Calculated properties

## monoclinic ordered TiS$_{0.5}$Se$_{1.5}$ (#6), under uniaxial strain of -3% in the [100] direction
PBEsol+DMFT results
long-time d-shell moment in the paramagnet (maximum over sites): 0.059 Bohr magnetons
maximum short-time (τ = 0) d-shell moment: 1.465 Bohr magnetons
quasiparticle mass enhancement: 1.091

## cubic WFeBa$_2$O$_6$ (#225)
PBEsol+DMFT results
long-time d-shell moment in the paramagnet (maximum over sites): 3.828 Bohr magnetons
maximum short-time (τ = 0) d-shell moment: 3.859 Bohr magnetons

## orthorhombic TiHfCN (#51)
PBEsol+DMFT results
long-time d-shell moment in the paramagnet (maximum over sites): 0.088 Bohr magnetons
maximum short-time (τ = 0) d-shell moment: 1.480 Bohr magnetons
quasiparticle mass enhancement: 1.089

## V3N2 (R-3c)
PBEsol+DMFT results
long-time d-shell moment in the paramagnet (maximum over sites): 0.194 Bohr magnetons
maximum short-time (τ = 0) d-shell moment: 1.777 Bohr magnetons
quasiparticle mass enhancement: 1.315

## tetragonal Al$_2$PbMn (#139), cell parameters taken from MnGaAl$_2$
PBEsol+DMFT results
long-time d-shell moment in the paramagnet (maximum over sites): 1.636 Bohr magnetons
maximum short-time (τ = 0) d-shell moment: 2.364 Bohr magnetons
quasiparticle mass enhancement: 3.080

## tetragonal Ag$_5$Ti (#123)
PBEsol+DMFT results
long-time d-shell moment in the paramagnet (maximum over sites): 0.578 Bohr magnetons
maximum short-time (τ = 0) d-shell moment: 1.766 Bohr magnetons
quasiparticle mass enhancement: 1.333

## 3R-molybdenum diselenide, under uniaxial strain of -0.75% in the [11$\bar{2}$0] direction
PBEsol+DMFT results
long-time d-shell moment in the paramagnet (maximum over sites): 0.039 Bohr magnetons
maximum short-time (τ = 0) d-shell moment: 1.753 Bohr magnetons

## TiSi2-type Al$_2$Ru, under biaxial strain of -0.5% in the (100) plane
PBEsol+DMFT results
long-time d-shell moment in the paramagnet (maximum over sites): 0.020 Bohr magnetons
maximum short-time (τ = 0) d-shell moment: 1.400 Bohr magnetons

## WC-type NbN (P-6m2), -3% biaxial strain in the (10-10) plane
PBEsol+DMFT results
long-time d-shell moment in the paramagnet (maximum over sites): 0.058 Bohr magnetons
maximum short-time (τ = 0) d-shell moment: 1.562 Bohr magnetons
quasiparticle mass enhancement: 1.062

## tetragonal RhSrSi$_6$ (#123)
PBEsol+DMFT results
long-time d-shell moment in the paramagnet (maximum over sites): 0.040 Bohr magnetons
maximum short-time (τ = 0) d-shell moment: 1.148 Bohr magnetons
quasiparticle mass enhancement: 1.006

## orthorhombic titanium trisulfide (#63), +1.5% biaxial (010) strain at constant perpendicular cell length
PBEsol+DMFT results
long-time d-shell moment in the paramagnet (maximum over sites): 0.012 Bohr magnetons
maximum short-time (τ = 0) d-shell moment: 1.480 Bohr magnetons

## BaCu3O4 (Cmmm), +3% uniaxial strain along [001]
PBEsol+DMFT results
long-time d-shell moment in the paramagnet (maximum over sites): 0.457 Bohr magnetons
maximum short-time (τ = 0) d-shell moment: 0.910 Bohr magnetons
quasiparticle mass enhancement: 3.184

## trirutile nickel tantalate
PBEsol+DMFT results
long-time d-shell moment in the paramagnet (maximum over sites): 1.858 Bohr magnetons
maximum short-time (τ = 0) d-shell moment: 1.901 Bohr magnetons

## cubic GaMo$_6$Sb (#200)
PBEsol+DMFT results
long-time d-shell moment in the paramagnet (maximum over sites): 0.054 Bohr magnetons
maximum short-time (τ = 0) d-shell moment: 1.759 Bohr magnetons
quasiparticle mass enhancement: 1.112

## monoclinic FeC$_2$N$_2$S$_2$ (#12), under uniaxial strain of -1.5% in the [100] direction
PBEsol+DMFT results
remark: not the ground state
long-time d-shell moment in the paramagnet (maximum over sites): 3.756 Bohr magnetons
maximum short-time (τ = 0) d-shell moment: 3.800 Bohr magnetons

## cubic CoV (#221)
PBEsol+DMFT results
long-time d-shell moment in the paramagnet (maximum over sites): 0.748 Bohr magnetons
maximum short-time (τ = 0) d-shell moment: 1.959 Bohr magnetons
quasiparticle mass enhancement: 2.061